{"compound": "tetragonal VAl", "space_group": "P4/mmm", "system": "with the lattice vectors of TiAl", "method": "SevenNet-l3i5 (machine-learned potential)", "wavenumber of the lowest-lying optical phonon at the Brillouin zone centre (negative if imaginary) [1/cm]": 209.3}
{"compound": "TiCr3Al2C2", "space_group": "P3m1", "system": "+2% uniaxial strain along [11-20]", "method": "MACE-MPA-0 (machine-learned potential)", "cell volume per atom [Å3/atom]": 11.8}
{"compound": "hexagonal ordered Ta0.8Nb0.2N", "space_group": "P-6m2", "method": "TPSS", "theoretical band-gap energy [eV]": 0.00}
{"compound": "monoclinic Nb2TiVS8", "space_group": "Cm", "system": "(001) in-plane biaxial strain of +3%", "method": "HSE", "net spin moment [μB per atom]": 0.18}